Calculated properties

| formula | symmetry | case | functional | remark | atomic spin population (Voronoi partitioning) [electrons] | site-projected net spin of p character (PAW sphere) [electrons] | d contribution to the site's PAW-sphere spin magnetisation [electrons] |
|---|---|---|---|---|---|---|---|
| HfO2 | Pca21 | Al on Hf's site next to Ti on Hf's site, charge 0, spin 1/2, about C1 symmetry, nucleus: Ti with 7 O at 1.84 to 2.70 Å, part of the defect, 2.7 Å from the atom with the most spin | HSE06 | a lower, rearranged state exists; the electron may be partly the host's own | -0.005 | -0.001 | -0.006 |